{"formula": "Cu3Ag6Pd3Sn4", "sg": "Cm", "xc": "r2SCAN+rVV10", "remark": "doubtful: it includes the strain energy of another functional's geometry", "energy of mixing from Cu3Ag3Sn2 and Ag3Pd3Sn2 in the Pmm2 structure [meV/atom]": -14.01}